Calculated properties

[HSE06] Br6In2KSc (space group R3, #146) (remark: without LO-TO splitting): highest optical phonon frequency at Γ = 226 1/cm
[PBEsol] ordered Mg0.5Cd0.25Zn0.25O (space group I-42m, #121), +1.6% (001) biaxial strain (remark: without LO-TO splitting): highest optical phonon frequency at Γ = 514 1/cm
[PBEsol] ordered Ga0.6Al0.4As0.6P0.4 (space group Cm, #8), +0.75% [001]/[010] shear strain (remark: without LO-TO splitting): highest optical phonon frequency at Γ = 426 1/cm
[MACE-MPA-0 (machine-learned potential)] AlLuO8Ta2 (space group P2/m, #10) (remark: without LO-TO splitting): highest optical phonon frequency at Γ = 796 1/cm
[r2SCAN] Al2As3Ga (space group Imm2, #44), pressurized to 2 GPa (remark: without LO-TO splitting): highest optical phonon frequency at Γ = 374 1/cm
[r²SCAN+D3(BJ)] InGaSe2 (space group P3m1) (remark: without LO-TO splitting): highest optical phonon frequency at Γ = 270 1/cm
[r²SCAN+D3(BJ)] ordered Sc0.4In0.2Al0.4N (space group R3m, #160) (remark: without LO-TO splitting): highest optical phonon frequency at Γ = 738 1/cm
[r2SCAN] Zn4SSe2Te (space group P3m1) (remark: without LO-TO splitting): highest optical phonon frequency at Γ = 316 1/cm
[r2SCAN] Ag2GaY2 (space group Cmmm, #65) (remark: without LO-TO splitting): highest optical phonon frequency at Γ = 178 1/cm
[r2SCAN] Ir2Pt (space group Immm, #71) (remark: without LO-TO splitting): highest optical phonon frequency at Γ = 163 1/cm
[PBEsol] Sn5S2Se3 (space group R-3m), on the lattice of Pb5S2Se3 (remark: without LO-TO splitting): highest optical phonon frequency at Γ = 200 1/cm
[MACE-MPA-0 (machine-learned potential)] Ir6Ge2Si (space group P-6) (remark: without LO-TO splitting): highest optical phonon frequency at Γ = 385 1/cm